Computed values

Formula & Case & Functional & S–Si separation averaged over 3 neighbours of the defect's sulfur atom (64-site supercell, single-k-point sampling) [angstrom] \\
\hline
diamond cubic Si & defect pair of substitutional Se and substitutional S, q = +2, C3v & RPBE at r2SCAN's lattice & 2.291 \\